Q: What does DFT (PBE) give for TiZrHf2O8 (space group C222)?
A: The maximum phonon frequency at Γ (simulation cell) is 812.1 cm^-1.

Q: What does DFT (PBEsol) give for zinc-blende BeS (space group F-43m)?
A: The maximum phonon frequency at Γ (simulation cell) is 661.5 cm^-1.

Task: estimate the CHGNet 0.3.0 (machine-learned potential) result for D019 AlMg3.
Answer: maximum phonon frequency at Γ (simulation cell) 213.7 cm^-1 and alloy formation energy referenced to the P63/mmc phases of magnesium and aluminum -13.98 meV per atom

Q: What does r2SCAN+rVV10 give for MoCrO6 (space group Pm)?
A: The maximum phonon frequency at Γ (simulation cell) is 1057 cm^-1.

Q: What does PET-MAD-S 1.6 (machine-learned potential) give for ordered Al0.25In0.75N (space group Pm-3m)?
A: The maximum phonon frequency at Γ (simulation cell) is 566.7 cm^-1.

Q: What does MACE-MPA-0 (machine-learned potential) give for PbHfSrBaO6 (space group Pmmm)?
A: The maximum phonon frequency at Γ (simulation cell) is 707.1 cm^-1.

Q: What does Tersoff (force field) give for Si7Ge (space group P-43m)?
A: The maximum phonon frequency at Γ (simulation cell) is 527.4 cm^-1 and the alloy formation energy referenced to the Fd-3m phases of silicon and germanium is 3.062 meV per atom.

Q: What does PET-MAD-S 1.6+D3(BJ) (machine-learned potential) give for VScCaSrO6 (space group I-4)?
A: The maximum phonon frequency at Γ (simulation cell) is 818.2 cm^-1.

Q: What does PET-MAD-S 1.6 (machine-learned potential) give for ordered ZnTe0.5Se0.5 (space group P-4m2)?
A: The maximum phonon frequency at Γ (simulation cell) is 201.7 cm^-1.

Task: estimate the CHGNet 0.3.0 (machine-learned potential) result for In4SbAs3 (space group P-43m).
Answer: maximum phonon frequency at Γ (simulation cell) 121.4 cm^-1 and E_mix (ref. InAs and InSb, both F-43m) 3.072 meV per atom

Task: estimate the DFT (PBEsol) result for Ti2Sc2O7 (space group C2/m).
Answer: maximum phonon frequency at Γ (simulation cell) 870.8 cm^-1

Task: estimate the MACE-MPA-0 (machine-learned potential) result for HfSiO4 (space group Pmmm).
Answer: maximum phonon frequency at Γ (simulation cell) 938.6 cm^-1

Q: What does MACE-MPA-0+D3(BJ) (machine-learned potential) give for SiGeCO6 (space group P2)?
A: The maximum phonon frequency at Γ (simulation cell) is 1205 cm^-1.

Task: estimate the Tersoff (force field) result for SiC3 (space group P-4m2).
Answer: maximum phonon frequency at Γ (simulation cell) 2320 cm^-1

Q: What does DFT (PBE) give for zinc-blende ZnTe?
A: The maximum phonon frequency at Γ (simulation cell) is 144.8 cm^-1.

Task: estimate the MACE-MPA-0+D3(BJ) (machine-learned potential) result for HfSn3O8 (space group I-42m).
Answer: maximum phonon frequency at Γ (simulation cell) 718.1 cm^-1

Task: estimate the MACE-MPA-0 (machine-learned potential) result for Tl2RbCsBrCl5 (space group Imm2).
Answer: maximum phonon frequency at Γ (simulation cell) 229.9 cm^-1

Q: What does MACE-MPA-0 (machine-learned potential) give for SnTiPb2O6 (space group Fm-3m)?
A: The maximum phonon frequency at Γ (simulation cell) is 746.4 cm^-1.

Q: What does DFT (LDA) give for Ca4SiI2Br2 (space group P-42m)?
A: The maximum phonon frequency at Γ (simulation cell) is 246.1 cm^-1.

Task: estimate the MACE-MPA-0 (machine-learned potential) result for GeHfSn2O8 (space group P-4m2).
Answer: maximum phonon frequency at Γ (simulation cell) 905.8 cm^-1

Task: estimate the PBE+D3(BJ) result for cubic InAs (space group F-43m) (remark: doubtful).
Answer: maximum phonon frequency at Γ (simulation cell) 213.0 cm^-1

Q: What does DFT (PBE) give for Ti2MnB6 (space group R-3m)?
A: The maximum phonon frequency at Γ (simulation cell) is 919.5 cm^-1, the Voigt-Reuss-Hill Poisson ratio ν_VRH is 0.157, the vL (polycrystal) is 10.27 km/s, the polycrystalline shear wave velocity is 6.550 km/s and the Debye temperature from elastic wave velocities is 1057 K.

Task: estimate the PET-OMat-S+D3(BJ) (machine-learned potential) result for zinc-blende CdSe (space group F-43m).
Answer: maximum phonon frequency at Γ (simulation cell) 183.1 cm^-1

Q: What does PET-MAD-S 1.6 (machine-learned potential) give for GaAlIn6Te8 (space group Amm2)?
A: The maximum phonon frequency at Γ (simulation cell) is 309.5 cm^-1 and the E_mix (ref. In3GaTe4 and In3AlTe4, both Cmcm) is 0.148 meV per atom.

Task: estimate the DFT (PBEsol) result for ordered Al0.5Ga0.5P (space group P-4m2).
Answer: maximum phonon frequency at Γ (simulation cell) 434.4 cm^-1

Q: What does MACE-MPA-0+D3(BJ) (machine-learned potential) give for TiZr2HfSO7 (space group C2)?
A: The maximum phonon frequency at Γ (simulation cell) is 738.1 cm^-1.

Q: What does DFT (PBEsol) give for TiZrSr2O6 (space group Fm-3m)?
A: The maximum phonon frequency at Γ (simulation cell) is 843.7 cm^-1.

Q: What does PET-MAD-S 1.6 (machine-learned potential) give for W2Ta3C5 (space group Immm)?
A: The maximum phonon frequency at Γ (simulation cell) is 638.5 cm^-1.

Q: What does PET-OMAD-S+D3(BJ) (machine-learned potential) give for Al2ScGaB2N6 (space group Cm)?
A: The maximum phonon frequency at Γ (simulation cell) is 1023 cm^-1.

Task: estimate the DFT (PBEsol) result for AlZrNi2In (space group Cmmm).
Answer: maximum phonon frequency at Γ (simulation cell) 276.5 cm^-1

Task: estimate the PET-OMat-S+D3(BJ) (machine-learned potential) result for B4Sb3P (space group P-43m).
Answer: maximum phonon frequency at Γ (simulation cell) 683.4 cm^-1 and E_mix (ref. BP and BSb, both F-43m) 88.65 meV per atom

Q: What does DFT (r2SCAN) give for ordered Mg0.5Zn0.5O (space group P4/mmm) (remark: doubtful)?
A: The maximum phonon frequency at Γ (simulation cell) is 518.7 cm^-1.